Computed values

r2SCAN gives trigonal ordered Sr0.5Ca0.5Si2 (P-3m1, no. 164) a density of states within about 0.2 eV of the Fermi energy of 0.158 states/eV per atom.
HSE06 gives a (0 1 0)-oriented monoclinic Co1 Si1 Ti1 surface (P2_1/m, no. 11) (7.3 Å slab) an E_vac − E_F of 4.57 eV.
r2SCAN gives tetragonal Mg1 S3 Y2 (I4/mmm, no. 139) a volume of 20.2 Å³/atom.
PBEsol predicts that orthorhombic As1 Fe2 Nb1 P1 Zr1 (Pmn2_1, no. 31) has a volume of 13.6 Å³/atom.